## Mo2CuNaN4 (#166)
r²SCAN+rVV10 results
second-highest principal plasma energy divided by the highest: 1
flat-surface solar absorptance: 65 %
visible light transmission (VLT) at 10 nm film thickness: 55 %
negative of the ratio of the real to the imaginary part of the permittivity at 633 nm: 0.00
reflectance R at λ = 633 nm: 30 %
absolute reflectance anisotropy between polarizations at 633 nm: 3 points

## Si2CN4 (100) (#41)
r²SCAN+rVV10 results
ionisation energy: 6.80 eV

## InZn (10-11) (#194)
r²SCAN+rVV10 results
E_vac − EF: 4.12 eV

## SnIn3O6 (#73)
r2SCAN results
minimum plasma energy over polarizations: 3.01 eV
second-highest principal plasma energy divided by the highest: 1
flat-surface solar absorptance: 64 %
visible light transmission (VLT) at 10 nm film thickness: 95 %
negative of the ratio of the real to the imaginary part of the permittivity at 633 nm: 0.00
reflectance R at λ = 633 nm: 3 %

## BeGeN2 (100) (#33)
r2SCAN results
surface energy σ: 2.19 J m⁻²

## Al5As2 (P-4m2)
r2SCAN results
net spin moment: 0.00 μB per atom

## ordered Cd0.5Zn0.5P2 (#20)
HSEsol results
E_f: -0.08 eV per atom

## Ge2As2S7 (#14)
r²SCAN with the gap of HSE06, with independent particles results
imaginary part of the film's refractive index at 193 nm: 1.43
refractive index n of the film at 193 nm: 2.46

## cubic SnMg2, temperature: 300
r²SCAN+rVV10 results
κL along c at 300 K (r2SCAN-BTE): 8.63 W/m-K
experimental value: thermal conductivity 9.2 W/(m K) (antifluorite, 300 K)

## CaC (#71)
r2SCAN results
modulus of elasticity in shear: 34 GPa
elastic modulus: 87 GPa

## VNiH3 (Cmcm)
r2SCAN results
root-mean-square band velocity at EF: 1.47 10⁵ m/s
ωp (E ∥ a): 1.91 eV
plasma energy along the b direction: 1.90 eV
ωp (E ∥ c): 1.59 eV

## La3MnON4 (I4/mcm)
r2SCAN results
modulus of elasticity in shear: 73 GPa
elastic modulus: 189 GPa

## PtPbS (#198), temperature: 600, bands: hse06, carriers: holes, doping: 19
perturbation theory (r²SCAN) results
optical dielectric constant (AMSET input): 31.7

## Pt4Li3Ge (#139)
r2SCAN results
E_f: -0.64 eV per atom

## CoGaV3Se8 (R3m)
r2SCAN results
average volume per atom: 20.5 Å^3/atom

## Ti3Al2Si2O13 (#157)
r2SCAN results
max. k_t²: 2.0 %
highest longitudinal piezoelectric charge constant: 5.0 pC/N
e33,max: 0.83 C m⁻²
largest thin-film transverse piezoelectric coefficient e31,f: 0.76 C m⁻²
maximum piezoelectric voltage constant g33: 38.9 mV m/N
highest thin-film figure of merit for energy harvesting (e31,f²/ε): 3.9 GPa